r²SCAN predicts that rhombohedral Ni<sub>4</sub>Al<sub>3</sub>Ge (space group #146) has a square root of the Fermi-surface average of v_F² of 5.69 10⁵ m/s, an intraband plasma frequency for a-axis polarisation of 4.02 eV, an intraband plasma frequency for b-axis polarisation of 4.02 eV and a plasma energy along the c direction of 4.23 eV. HSE06 predicts that monoclinic Ag<sub>2</sub>HgGeTeS<sub>3</sub> (space group #8) has a cell volume per atom of 25.3 Å³/atom. In experiments on AgAlS2 (I-42d), the band gap is 3.13 eV (chalcopyrite). HSE06 gives chalcopyrite AgAlS<sub>2</sub> a theoretical band gap E<sub>g</sub> of 3.16 eV. Measurements on Ag2CdGeS4 (Pna21) find a band gap of 2.32 eV (orthorhombic, Pna2_1). HSE06 gives orthorhombic Ag<sub>2</sub>CdGeS<sub>4</sub> (space group #33) a theoretical band gap E<sub>g</sub> of 2.01 eV. r²SCAN+U gives spinel Ni<sub>2</sub>GeO<sub>4</sub> (temperature: 600) a four-phonon scattering fraction for heat-carrying modes at 600 K from the Boltzmann transport equation with r2SCAN+U of 7.0 % and a r2SCAN+U BTE phonon MFP at 50% thermal conductivity accumulation at 600 K of 66.8 nm. r²SCAN+rVV10 predicts that rhombohedral AuInTe<sub>2</sub> (space group #166) has a compression modulus of 64 GPa. r²SCAN predicts that B2 TiNi (space group #221) has a transport spin polarisation P<sub>t</sub> (negative for minority spin) of 0.00 %, a lowest Drude plasma frequency in any crystal direction of 5.87 eV, a maximum directional plasma frequency ω<sub>p</sub>,max of 5.87 eV, a resistivity–MFP product of 5.6 10⁻¹⁶ Ω m², a minimum ρλ over the transport axes of 5.6 10⁻¹⁶ Ω m² and a ρλ along the worst axis of 5.6 10⁻¹⁶ Ω m². r²SCAN predicts that tetragonal ScPt<sub>7</sub>Ge<sub>2</sub> (space group #139) has an E<sub>f</sub> of -0.73 eV per atom. HSE06 predicts that triclinic InGa<sub>2</sub>AlO<sub>6</sub> (space group #2) has a theoretical E<sub>g</sub>^dir of 4.18 eV. r²SCAN gives tetragonal Zn<sub>4</sub>BeS<sub>5</sub> (space group #82) a volumetric mass density of 3.89 g/cm³, an energy relative to competing phases of 9 meV atom⁻¹ and an energy of cohesion of 3.47 eV per atom. r²SCAN predicts that TaMo7 (space group P4/mmm) has a volumetric mass density of 11.13 g/cm³, an energy relative to competing phases of 4 meV atom⁻¹, an energy of cohesion of 5.97 eV per atom and a Fermi-level density of states of 0.43 per eV per atom. r²SCAN, with independent particles gives orthorhombic Sr<sub>2</sub>W<sub>2</sub>N<sub>5</sub> (space group #46) (gap: HSE06, wavelength: 365, period: 100, width: 30, height: 150) an optical constant n of the film at a wavelength of 365 nm of 3.05 and an extinction coefficient κ of the film at a wavelength of 365 nm of 1.68.